{"compound": "gas-phase silylation reaction MoOF4 + SiHCl3 → MoO(SiCl3)F3 + HF", "method": "ωB97X-D3(BJ)", "new Mo–Si bond length in the first product [Å]": 2.54, "Mayer bond order of the new Mo-Si bond in the first product": 0.88, "Hirshfeld charge of Mo in the first product [e]": 0.92, "d(H–F) of the new bond in the second product [Å]": 0.93, "H–F Mayer bond order in the second product (new bond)": 0.97}